Relaxed structures from a DFT study of interstitial Na at the C core of the Frank partial of vacancy type in SiC (P63mc)

They can include metastable forms and reference structures, such as a clean host or a free molecule. Learned potentials proposed many of the starting structures, and made any amorphous part.

The defect in the dipole's cell (C360NaSi360, net moment 1 μB), relaxed in r2SCAN:
721
Lattice="15.9459 -19.0004 0.0069 16.0182 19.0004 0.1043 0 0 12.3107" pbc="T T T"
C 17.713 -11.614 0.033
Si 21.259 -10.853 0.049
Si 19.478 -8.417 0.046
Si 16 -5.93 0.044
Si 12.588 -3.353 0.044
Si 5.326 3.059 0.038
C 5.334 4.977 0.036
C 21.258 -8.973 0.051
C 19.494 -6.534 0.056
Si 21.248 -5.857 0.062
C 16.058 -4.062 0.062
C 21.267 -3.993 0.075
Si 17.817 -3.435 0.076
C 17.9 -1.564 0.104
C 12.768 -1.531 0.074
Si 11.077 -0.882 0.061
Si 16.162 -0.938 0.091
Si 21.369 -0.911 0.124
C 11.159 0.914 0.072
C 16.139 0.927 0.112
Si 9.382 1.089 0.068
Si 14.404 1.543 0.09
C 8.991 2.889 0.063
C 14.292 3.404 0.084
C 19.487 3.422 0.119
Si 10.746 3.751 0.07
Si 21.242 3.989 0.126
Si 16.03 4.054 0.096
C 10.688 5.606 0.067
Si 7.1 5.78 0.051
C 21.271 5.848 0.098
C 16.008 5.929 0.088
Si 12.459 6.373 0.075
Si 17.769 6.572 0.094
C 7.122 7.679 0.051
C 12.471 8.251 0.071
C 17.77 8.466 0.086
Si 10.663 8.682 0.062
Si 15.995 9.08 0.079
Si 19.539 1.552 0.175
C 21.275 0.917 0.269
C 7.515 -0.218 0.907
C 25.258 0.462 1.349
C 16.75 -16.736 1.532
C 13.225 -14.038 1.525
Si 15.02 -13.481 1.544
C 9.73 -11.11 1.526
Si 13.286 -10.827 1.545
C 7.951 -8.402 1.514
Si 11.527 -8.164 1.537
C 11.548 -6.287 1.539
C 6.189 -5.662 1.516
Si 7.996 -5.205 1.516
C 8.022 -3.266 1.513
Si 9.857 -3.015 1.547
C 2.657 -2.876 1.507
Si 4.506 -2.261 1.515
Si 24.236 -1.103 1.531
C 4.393 -0.293 1.512
C 8.868 -0.024 1.526
Si 0.737 0.338 1.504
Si 27.177 0.529 1.498
Si 2.621 2.918 1.545
C 18.595 -14.163 1.566
Si 20.372 -13.443 1.583
C 15.041 -11.566 1.557
C 20.389 -11.536 1.589
Si 18.598 -10.966 1.577
C 18.602 -9.075 1.582
C 13.277 -8.939 1.552
C 23.931 -8.738 1.595
Si 16.835 -8.447 1.573
Si 22.126 -8.291 1.594
C 16.86 -6.562 1.583
C 22.129 -6.426 1.6
Si 18.624 -5.929 1.596
Si 13.363 -5.846 1.564
Si 23.877 -5.705 1.594
C 18.666 -4.059 1.613
C 13.435 -3.999 1.581
C 23.855 -3.886 1.589
Si 15.213 -3.424 1.601
Si 20.413 -3.399 1.62
Si 25.507 -2.975 1.59
C 29.113 -2.935 1.582
C 15.321 -1.56 1.627
C 10.04 -1.18 1.573
Si 13.6 -0.927 1.617
C 30.863 -0.302 1.587
C 13.604 0.917 1.637
Si 11.871 1.498 1.629
C 6.246 2.524 1.562
C 27.355 2.518 1.583
Si 29.173 3.028 1.608
Si 8.02 3.348 1.593
C 11.681 3.314 1.615
C 16.892 3.437 1.641
Si 23.87 3.796 1.575
Si 13.411 3.985 1.623
C 8.016 5.244 1.593
C 23.928 5.64 1.592
C 13.371 5.837 1.617
C 18.637 5.932 1.637
Si 25.748 5.996 1.612
Si 9.773 6.102 1.603
Si 15.125 6.535 1.625
Si 20.412 6.508 1.634
C 9.798 7.984 1.601
Si 7.983 8.387 1.593
C 15.126 8.422 1.618
C 20.418 8.39 1.624
Si 23.993 8.712 1.616
Si 13.332 8.939 1.61
Si 18.659 9.082 1.623
C 13.325 10.839 1.601
C 18.652 10.984 1.617
Si 11.518 11.297 1.594
Si 22.218 11.419 1.622
Si 16.869 11.639 1.609
C 11.504 13.213 1.587
C 16.859 13.565 1.602
Si 13.225 14.087 1.587
Si 18.662 14.191 1.611
Si 14.97 16.757 1.588
C 20.507 -1.541 1.656
Si 18.749 -0.935 1.65
Si 6.088 0.605 1.735
C 18.7 0.928 1.702
Si 16.963 1.561 1.662
C 22.085 3.359 1.67
Si 18.637 4.056 1.654
Si 22.165 1.515 1.849
Si 24.474 1.273 2.832
C 14.024 -16.689 3.044
Si 8.863 -7.88 3.049
C 8.866 -5.995 3.038
C 1.657 -0.309 3.045
Si 15.85 -16.086 3.069
C 15.901 -14.162 3.085
Si 17.696 -13.531 3.104
Si 12.375 -13.302 3.064
C 17.714 -11.617 3.113
C 12.384 -11.392 3.08
Si 15.94 -10.961 3.1
Si 21.261 -10.858 3.133
Si 10.639 -10.584 3.067
C 15.945 -9.07 3.107
C 21.259 -8.977 3.131
C 10.614 -8.7 3.071
Si 14.189 -8.372 3.095
Si 19.479 -8.419 3.125
Si 24.806 -8.036 3.135
C 14.219 -6.498 3.103
C 19.494 -6.535 3.134
C 24.81 -6.166 3.132
Si 16 -5.93 3.121
Si 21.248 -5.857 3.141
Si 10.691 -5.601 3.072
Si 26.531 -5.269 3.132
Si 5.348 -4.935 3.058
C 16.058 -4.062 3.139
C 10.755 -3.74 3.08
Si 12.588 -3.357 3.115
Si 23.003 -3.312 3.126
C 26.501 -3.34 3.128
C 5.395 -2.969 3.071
Si 28.161 -2.335 3.114
C 12.743 -1.531 3.141
C 23.166 -1.417 3.1
Si 11.038 -0.899 3.132
C 28.05 -0.272 3.064
Si 3.46 0.338 3.057
Si 29.94 0.358 3.118
C 11.052 0.896 3.144
Si 9.229 0.977 3.11
C 3.543 2.285 3.086
C 8.961 2.844 3.126
Si 5.333 3.063 3.112
C 24.689 3.09 3.095
Si 26.535 3.32 3.127
Si 10.722 3.729 3.146
C 5.342 4.97 3.124
C 26.595 5.24 3.149
C 10.679 5.593 3.143
Si 7.107 5.774 3.134
Si 23.07 6.322 3.14
C 7.124 7.673 3.132
C 12.469 8.247 3.148
Si 10.662 8.68 3.141
C 10.669 10.562 3.133
C 15.982 10.984 3.148
Si 14.182 11.551 3.139
C 14.157 13.494 3.129
Si 15.939 14.191 3.137
C 15.907 16.121 3.131
Si 17.729 16.761 3.144
C 21.267 -3.993 3.154
Si 17.816 -3.435 3.154
Si 7.271 -2.532 3.233
C 17.898 -1.564 3.184
Si 16.16 -0.938 3.172
Si 21.369 -0.911 3.203
C 16.136 0.928 3.198
Si 14.399 1.542 3.181
C 14.29 3.403 3.167
C 19.487 3.422 3.198
Si 21.243 3.989 3.203
Si 16.028 4.054 3.177
C 21.271 5.848 3.175
C 16.007 5.928 3.167
Si 12.453 6.367 3.153
Si 17.768 6.572 3.172
C 23.075 8.193 3.151
C 17.77 8.466 3.163
Si 21.324 8.953 3.159
Si 15.994 9.078 3.157
C 21.313 10.844 3.156
Si 19.552 11.595 3.155
C 19.553 13.522 3.152
C 21.275 0.917 3.348
Si 19.54 1.552 3.254
Si 6.152 0.472 4.015
C 7.449 -0.899 4.404
C 25.259 0.462 4.427
C 16.759 -16.74 4.612
C 18.6 -14.172 4.647
C 13.225 -14.04 4.602
Si 15.021 -13.482 4.621
C 15.042 -11.567 4.635
C 9.731 -11.114 4.603
Si 13.287 -10.83 4.622
C 13.279 -8.942 4.629
C 7.954 -8.415 4.59
Si 11.53 -8.171 4.613
C 11.551 -6.295 4.614
Si 13.365 -5.848 4.64
C 6.19 -5.697 4.594
Si 8.029 -5.343 4.599
C 8.102 -3.516 4.613
Si 9.891 -3.093 4.634
C 2.634 -2.889 4.585
Si 4.465 -2.3 4.58
Si 24.237 -1.103 4.609
C 4.411 -0.309 4.569
C 8.81 -0.21 4.614
Si 0.753 0.336 4.587
Si 27.179 0.529 4.576
C 6.294 2.377 4.624
Si 2.632 2.909 4.627
Si 20.383 -13.468 4.675
C 20.394 -11.553 4.673
Si 18.602 -10.974 4.657
C 18.604 -9.08 4.66
C 23.932 -8.742 4.674
Si 16.837 -8.45 4.65
Si 22.127 -8.293 4.672
C 16.86 -6.564 4.66
C 22.13 -6.428 4.678
Si 18.624 -5.93 4.674
Si 23.877 -5.706 4.671
C 18.665 -4.06 4.69
C 13.435 -4.001 4.656
C 23.855 -3.886 4.667
Si 15.211 -3.424 4.677
Si 20.412 -3.4 4.698
Si 25.508 -2.975 4.667
C 29.114 -2.934 4.659
C 15.307 -1.559 4.702
C 20.506 -1.541 4.734
C 10.045 -1.253 4.667
Si 13.579 -0.931 4.691
Si 18.748 -0.935 4.729
C 30.873 -0.303 4.668
C 13.559 0.913 4.709
Si 11.806 1.477 4.699
Si 16.962 1.561 4.741
C 27.356 2.518 4.66
Si 29.174 3.027 4.686
Si 8.022 3.302 4.665
C 11.66 3.298 4.691
C 16.892 3.437 4.719
C 22.086 3.359 4.747
Si 23.87 3.796 4.652
Si 13.396 3.976 4.7
Si 18.637 4.055 4.732
C 8.02 5.215 4.67
C 23.928 5.64 4.669
C 13.363 5.83 4.695
C 18.637 5.931 4.714
Si 25.749 5.993 4.689
Si 9.77 6.089 4.681
Si 15.12 6.531 4.702
Si 20.412 6.507 4.711
C 9.798 7.976 4.679
Si 7.985 8.38 4.672
C 15.124 8.419 4.695
C 20.418 8.388 4.701
Si 23.994 8.704 4.693
Si 13.33 8.936 4.688
Si 18.659 9.079 4.7
C 13.325 10.837 4.679
C 18.651 10.981 4.693
Si 11.518 11.296 4.672
Si 22.209 11.398 4.699
Si 16.867 11.635 4.687
C 11.505 13.212 4.665
C 16.854 13.56 4.679
Si 13.226 14.086 4.665
Si 18.655 14.18 4.689
Si 14.972 16.757 4.666
C 18.7 0.929 4.781
Si 22.167 1.515 4.926
Si 24.474 1.273 5.909
C 14.025 -16.69 6.121
Si 15.852 -16.087 6.146
Si 12.376 -13.304 6.142
Si 10.643 -10.593 6.146
Si 8.873 -7.915 6.136
C 8.888 -6.054 6.131
Si 5.343 -4.954 6.132
C 5.382 -2.989 6.133
Si 7.314 -2.651 6.106
C 1.691 -0.313 6.132
C 28.051 -0.272 6.141
C 15.901 -14.164 6.161
Si 17.696 -13.536 6.181
C 17.713 -11.621 6.19
C 12.387 -11.396 6.158
Si 15.94 -10.963 6.178
Si 21.266 -10.864 6.208
C 15.945 -9.072 6.184
C 21.262 -8.981 6.208
C 10.623 -8.713 6.151
Si 14.189 -8.374 6.173
Si 19.482 -8.422 6.202
Si 24.807 -8.038 6.212
C 14.218 -6.499 6.182
C 19.495 -6.538 6.211
C 24.811 -6.167 6.21
Si 15.999 -5.931 6.199
Si 21.249 -5.858 6.218
Si 10.701 -5.626 6.158
Si 26.531 -5.269 6.21
C 16.055 -4.062 6.216
C 21.267 -3.994 6.231
C 10.777 -3.769 6.172
Si 12.597 -3.368 6.199
Si 17.814 -3.435 6.231
Si 23.003 -3.313 6.204
C 26.501 -3.34 6.205
Si 28.161 -2.335 6.192
C 12.74 -1.54 6.226
C 23.167 -1.417 6.177
Si 11.03 -0.923 6.218
Si 16.151 -0.938 6.247
Na 6.083 -0.486 6.19
Si 3.505 0.353 6.161
Si 29.941 0.357 6.194
Si 9.162 0.909 6.224
C 10.999 0.872 6.229
Si 14.379 1.539 6.25
C 3.557 2.269 6.171
C 8.94 2.806 6.215
Si 5.377 2.932 6.2
C 24.689 3.09 6.172
Si 26.535 3.32 6.204
C 14.284 3.4 6.241
Si 10.705 3.714 6.225
C 5.366 4.894 6.2
C 26.595 5.239 6.228
C 10.673 5.583 6.222
Si 7.112 5.746 6.211
C 16.004 5.926 6.244
Si 23.07 6.321 6.219
Si 12.448 6.361 6.231
Si 17.766 6.57 6.25
C 7.126 7.657 6.209
C 12.467 8.243 6.226
C 23.076 8.19 6.232
C 17.77 8.464 6.24
Si 10.661 8.676 6.218
Si 21.323 8.947 6.239
Si 15.993 9.076 6.234
C 10.669 10.56 6.211
C 21.31 10.834 6.237
C 15.981 10.981 6.226
Si 14.181 11.55 6.217
Si 19.55 11.588 6.234
C 14.156 13.493 6.207
C 19.547 13.512 6.229
Si 15.938 14.189 6.215
C 15.906 16.121 6.21
Si 17.728 16.757 6.226
C 17.892 -1.563 6.259
Si 21.37 -0.911 6.28
C 16.123 0.927 6.27
Si 19.543 1.552 6.331
C 19.489 3.422 6.275
Si 21.244 3.989 6.281
Si 16.024 4.052 6.252
C 21.271 5.848 6.253
C 21.278 0.917 6.425
C 25.259 0.462 7.504
C 8.104 -3.521 7.614
C 16.759 -16.741 7.687
C 18.6 -14.175 7.721
C 13.225 -14.04 7.68
Si 15.02 -13.483 7.698
Si 20.387 -13.48 7.734
C 15.041 -11.568 7.712
C 20.395 -11.56 7.739
C 9.732 -11.115 7.683
Si 18.603 -10.976 7.73
Si 13.287 -10.831 7.7
C 18.605 -9.082 7.736
C 13.281 -8.944 7.708
C 23.933 -8.743 7.749
Si 16.837 -8.451 7.728
C 7.954 -8.422 7.677
Si 22.128 -8.293 7.748
Si 11.531 -8.174 7.696
C 16.86 -6.565 7.738
C 11.555 -6.299 7.703
Si 13.366 -5.85 7.723
C 6.191 -5.701 7.669
Si 23.877 -5.706 7.748
Si 8.032 -5.35 7.656
C 13.438 -4.003 7.742
C 23.856 -3.887 7.744
Si 9.892 -3.099 7.709
Si 25.508 -2.975 7.745
C 2.631 -2.892 7.662
C 29.112 -2.935 7.737
Si 4.462 -2.308 7.694
Si 24.237 -1.103 7.686
C 30.871 -0.303 7.741
Si 0.751 0.335 7.664
Si 27.178 0.529 7.653
C 27.355 2.518 7.737
Si 2.634 2.907 7.708
Si 23.87 3.796 7.73
C 23.927 5.64 7.748
Si 7.985 8.378 7.746
Si 11.518 11.296 7.749
C 11.505 13.212 7.742
Si 13.225 14.086 7.743
Si 14.969 16.756 7.744
C 22.13 -6.428 7.755
Si 18.624 -5.93 7.75
C 18.665 -4.06 7.767
Si 15.212 -3.425 7.758
Si 20.412 -3.4 7.775
C 15.305 -1.559 7.781
C 20.506 -1.541 7.81
C 10.048 -1.259 7.766
Si 13.576 -0.933 7.771
Si 18.748 -0.935 7.803
C 4.416 -0.316 7.762
C 8.811 -0.217 7.82
C 13.549 0.912 7.782
Si 11.789 1.471 7.773
Si 16.964 1.561 7.81
C 6.3 2.351 7.784
Si 29.174 3.027 7.763
Si 8.024 3.286 7.767
C 11.656 3.293 7.765
C 16.893 3.437 7.793
C 22.086 3.359 7.825
Si 13.393 3.973 7.775
Si 18.637 4.055 7.807
C 8.022 5.206 7.755
C 13.361 5.828 7.772
C 18.637 5.931 7.791
Si 25.749 5.993 7.769
Si 9.769 6.086 7.76
Si 15.119 6.53 7.78
Si 20.412 6.506 7.79
C 9.798 7.974 7.756
C 15.123 8.418 7.773
C 20.418 8.387 7.782
Si 23.993 8.7 7.777
Si 13.33 8.935 7.765
Si 18.659 9.078 7.779
C 13.325 10.837 7.756
C 18.65 10.979 7.773
Si 22.21 11.394 7.777
Si 16.867 11.634 7.765
C 16.852 13.558 7.757
Si 18.653 14.177 7.766
C 18.701 0.929 7.853
C 7.449 -0.906 7.974
Si 22.167 1.515 8.005
Si 6.166 0.436 8.393
Si 7.268 -2.571 8.992
Si 24.474 1.273 8.987
C 14.024 -16.69 9.197
Si 15.85 -16.086 9.222
C 15.9 -14.162 9.237
Si 12.375 -13.303 9.219
C 12.385 -11.394 9.236
Si 10.64 -10.588 9.225
C 10.617 -8.706 9.231
Si 8.867 -7.895 9.219
C 8.874 -6.019 9.215
Si 10.695 -5.613 9.242
Si 5.345 -4.947 9.204
C 5.39 -2.986 9.196
C 1.652 -0.313 9.214
C 28.05 -0.272 9.218
Si 17.695 -13.532 9.256
C 17.713 -11.618 9.265
Si 15.94 -10.962 9.254
Si 21.262 -10.861 9.28
C 15.945 -9.071 9.262
C 21.26 -8.978 9.283
Si 14.189 -8.373 9.252
Si 19.48 -8.42 9.279
Si 24.806 -8.037 9.289
C 14.219 -6.499 9.263
C 19.494 -6.536 9.288
C 24.81 -6.166 9.287
Si 16 -5.931 9.278
Si 21.248 -5.857 9.294
Si 26.531 -5.269 9.287
C 16.057 -4.062 9.295
C 21.267 -3.993 9.308
C 10.765 -3.755 9.259
Si 12.592 -3.363 9.281
Si 17.816 -3.435 9.309
Si 23.003 -3.312 9.281
C 26.501 -3.34 9.283
Si 28.161 -2.335 9.27
C 17.897 -1.564 9.335
C 12.742 -1.536 9.313
C 23.166 -1.417 9.254
Si 11.034 -0.911 9.307
Si 16.159 -0.938 9.321
Si 3.456 0.329 9.259
Si 29.939 0.357 9.271
C 11.024 0.884 9.33
C 16.135 0.927 9.338
Si 14.398 1.541 9.312
C 3.544 2.274 9.257
C 8.958 2.818 9.312
Si 5.347 3.019 9.296
C 24.689 3.09 9.25
Si 26.535 3.32 9.282
C 14.29 3.402 9.312
Si 10.716 3.72 9.306
Si 16.028 4.053 9.327
C 5.349 4.941 9.278
C 26.595 5.239 9.306
C 10.677 5.587 9.301
Si 7.109 5.763 9.285
C 21.271 5.848 9.331
C 16.007 5.927 9.321
Si 23.07 6.321 9.299
Si 12.451 6.364 9.309
Si 17.768 6.571 9.327
C 7.125 7.667 9.284
C 12.468 8.245 9.304
C 23.075 8.191 9.315
C 17.77 8.465 9.319
Si 10.662 8.678 9.295
Si 21.323 8.95 9.32
Si 15.994 9.077 9.311
C 10.669 10.561 9.288
C 21.312 10.839 9.319
C 15.981 10.982 9.304
Si 14.181 11.55 9.294
Si 19.551 11.59 9.311
C 14.155 13.492 9.285
C 19.549 13.515 9.306
Si 15.937 14.188 9.293
C 15.901 16.118 9.288
Si 17.72 16.757 9.304
Si 21.37 -0.911 9.356
Si 9.188 0.928 9.369
Si 19.541 1.552 9.407
C 19.488 3.422 9.352
Si 21.243 3.989 9.359
C 21.276 0.917 9.502
C 25.258 0.462 10.581
C 6.189 -5.676 10.746
Si 8.006 -5.252 10.719
C 8.05 -3.36 10.656
C 2.64 -2.887 10.734
Si 4.474 -2.279 10.746
Si 0.736 0.337 10.746
Si 6.129 0.465 10.714
Si 27.178 0.529 10.73
C 16.749 -16.737 10.765
C 18.594 -14.164 10.797
C 13.225 -14.039 10.758
Si 15.02 -13.481 10.776
Si 20.372 -13.446 10.813
C 15.041 -11.566 10.79
C 20.389 -11.538 10.815
C 9.73 -11.111 10.761
Si 18.598 -10.967 10.807
Si 13.286 -10.828 10.778
C 18.602 -9.076 10.814
C 13.278 -8.94 10.786
C 23.931 -8.739 10.827
C 7.952 -8.405 10.757
Si 16.835 -8.447 10.805
Si 22.126 -8.292 10.825
Si 11.528 -8.166 10.775
C 16.86 -6.563 10.816
C 22.129 -6.427 10.832
C 11.548 -6.29 10.783
Si 18.624 -5.929 10.828
Si 13.364 -5.847 10.801
Si 23.877 -5.706 10.826
C 18.666 -4.059 10.845
C 13.435 -4 10.82
C 23.855 -3.886 10.822
Si 15.213 -3.424 10.835
Si 9.87 -3.046 10.784
Si 25.507 -2.975 10.822
C 29.112 -2.935 10.816
Si 24.236 -1.103 10.764
Si 13.598 -0.929 10.845
C 4.372 -0.322 10.804
C 30.861 -0.303 10.822
C 13.602 0.916 10.848
Si 11.868 1.496 10.832
C 27.355 2.518 10.815
Si 2.62 2.916 10.785
Si 29.173 3.028 10.84
Si 8.022 3.329 10.838
C 11.68 3.312 10.838
Si 23.87 3.796 10.808
C 8.016 5.232 10.83
C 23.928 5.64 10.827
C 13.37 5.836 10.849
Si 25.748 5.995 10.847
Si 9.772 6.097 10.836
C 9.797 7.981 10.833
Si 7.984 8.385 10.823
Si 13.332 8.938 10.842
C 13.325 10.839 10.834
Si 11.517 11.297 10.827
Si 16.867 11.637 10.842
C 11.504 13.212 10.82
C 16.855 13.561 10.834
Si 13.225 14.086 10.821
Si 18.655 14.184 10.841
Si 14.969 16.756 10.823
Si 20.413 -3.399 10.853
C 15.32 -1.561 10.857
C 20.507 -1.541 10.888
C 10.044 -1.213 10.867
Si 18.749 -0.935 10.881
C 18.701 0.928 10.931
Si 16.963 1.56 10.888
C 6.273 2.44 10.864
C 16.892 3.437 10.87
C 22.085 3.359 10.903
Si 13.411 3.984 10.85
Si 18.637 4.055 10.885
C 18.637 5.932 10.869
Si 15.124 6.534 10.857
Si 20.412 6.507 10.868
C 15.126 8.421 10.851
C 20.418 8.39 10.86
Si 23.994 8.71 10.856
Si 18.659 9.081 10.857
C 18.651 10.982 10.851
Si 22.215 11.411 10.855
C 8.846 -0.123 10.999
Si 22.165 1.515 11.082
C 7.476 -0.572 11.71
Si 24.474 1.273 12.065
Si 7.233 -2.536 12.153
C 14.021 -16.689 12.276
Si 15.846 -16.084 12.301
C 15.899 -14.16 12.316
Si 17.693 -13.528 12.334
Si 12.374 -13.301 12.297
C 12.383 -11.39 12.313
Si 15.939 -10.96 12.333
Si 10.636 -10.579 12.302
C 15.944 -9.069 12.34
C 10.608 -8.691 12.307
Si 14.189 -8.372 12.329
Si 8.857 -7.857 12.293
C 14.219 -6.498 12.339
C 8.852 -5.954 12.287
Si 10.687 -5.589 12.316
Si 5.341 -4.932 12.284
C 10.748 -3.73 12.33
C 5.381 -2.967 12.274
Si 28.16 -2.335 12.348
C 23.166 -1.417 12.332
C 1.659 -0.304 12.285
C 28.047 -0.272 12.296
Si 3.476 0.343 12.31
Si 29.934 0.357 12.35
C 3.536 2.289 12.323
C 24.689 3.089 12.328
Si 24.806 -8.035 12.367
C 24.809 -6.165 12.365
Si 26.53 -5.268 12.365
Si 23.003 -3.312 12.359
C 26.5 -3.34 12.361
Si 26.535 3.32 12.36
C 26.595 5.24 12.383
Si 23.069 6.323 12.376
C 23.074 8.193 12.389
Si 21.324 8.956 12.396
C 10.669 10.563 12.366
C 21.314 10.849 12.395
C 15.982 10.985 12.382
Si 14.182 11.552 12.372
Si 19.552 11.596 12.389
C 14.157 13.494 12.363
C 19.55 13.523 12.383
Si 15.94 14.192 12.371
C 15.909 16.122 12.366
Si 17.733 16.766 12.381
